Simulation summary

Compound & Symmetry & Method & Remark & Result \\
\hline
HfFeGe & I4/mmm & r2SCAN meta-GGA & - & net magnetic moment μ 0.9 μB per atom \\
La2Pd4Pt2Si & I4/mmm & r2SCAN meta-GGA & - & total DOS at the Fermi energy calculated with SOC 0.40 per eV per atom \\
Sr3Pt4Zn4 & Immm & r2SCAN meta-GGA & metallic, and in good metals electrons carry most of the heat & ratio of bulk to shear moduli (K/G) 3.06; longitudinal elastic wave velocity (v_l) 3.53 km s⁻¹; sound velocity v_T (shear mode) 1.69 km s⁻¹; average acoustic velocity 1.90 km s⁻¹; Debye temperature T_D 202 K; minimum lattice thermal conductivity 0.49 W/m-K \\
orthorhombic Cs1 H5 N2 & Pnma & r2SCAN meta-GGA & - & average Cs Bader charge 0.85 e; average N Bader charge -1.28 e; average H Bader charge 0.34 e \\
orthorhombic Ir2 La5 Pt1 & Cmcm & r2SCAN meta-GGA & - & ΔE_f -0.8 eV per atom \\
monoclinic Ge2 Hf2 Mn1 & C2/m & r2SCAN meta-GGA & - & plasma frequency 1.95 eV; RMS Fermi velocity 2.75 ×10⁵ m/s; bulk resistivity × electron mean free path 37.2 ×10⁻¹⁶ Ω m²; lowest free-carrier plasma energy 1.70 eV; highest plasma frequency ω_p in any direction 2.15 eV; electrical resistivity times electron mean free path (ρ·λ) for transport along the best axis 31.7 ×10⁻¹⁶ Ω m² \\
orthorhombic Cu1 P1 Ti1 & Pnma & r2SCAN meta-GGA & - & 3d orbital population per Ti atom (occupied states) 3.1; mean energy of the filled titanium 3d states measured from the Fermi level -2.37 eV; 3d orbital population per Cu atom (occupied states) 9.6; mean energy of the filled copper 3d states measured from the Fermi level -4.39 eV; 3p orbital population per P atom (occupied states) 4.0; mean energy of the filled phosphorus 3p states measured from the Fermi level -5.24 eV \\
orthorhombic Al1 Fe1 Zr1 & Imma & r2SCAN meta-GGA & - & logarithmic derivative of the magnetic moment with respect to volume 1.57; bulk modulus 119 GPa \\
tetragonal Pd5 Si1 Ti1 & P4/mmm & r2SCAN meta-GGA & - & stiffness coefficient c11 270 GPa; stiffness coefficient c12 163 GPa; stiffness coefficient c13 141 GPa; stiffness coefficient c33 282 GPa; stiffness coefficient c44 80.2 GPa; stiffness coefficient c66 107 GPa \\
tetragonal Al8 Fe4 Gd1 & I4/mmm & r2SCAN meta-GGA & - & lightness (L*) 75; CIE a* 3; CIELAB b* (+ yellow, − blue) 1; CIE 1976 a,b chroma 3 \\
tetragonal Eu1 In2 Y1 & P4/mmm & r2SCAN meta-GGA & - & interband part of Im ε(ω) at a photon energy of 3 eV 9.9; interband part of Im ε(ω) at a photon energy of 5 eV 5.1 \\
AgZn3 & Pmm2 & r2SCAN meta-GGA & - & V_zz at the Ag nucleus -1.63 ×10²¹ V/m²; quadrupole asymmetry parameter for silver 0.39 \\
monoclinic Ba3 Ca1 Cu6 La2 O13 & Cm & r²SCAN+U & - & maximum sphere-projected spin moment 0.60 μB; avg. spin splitting (VBM − 1 eV to VBM) 0.024 eV; average spin splitting in the lowest 1 eV of unoccupied states 0.026 eV; energy of the most stable non-altermagnetic spin configuration with respect to the most stable altermagnetic one 0.4 meV per magnetic atom \\
Gd2NiCuIn & Amm2 & r2SCAN meta-GGA & - & ΔE_f -0.4 eV per atom \\
hexagonal C1 Nb1 Sn1 Ti1 & P63mc & r2SCAN meta-GGA & - & reflectance dip wavelength 600 nm; reflectivity at the dip wavelength 43 % \\
La2Ir2Ga & C2/c & r2SCAN meta-GGA & - & V/N 22 Å^3/atom \\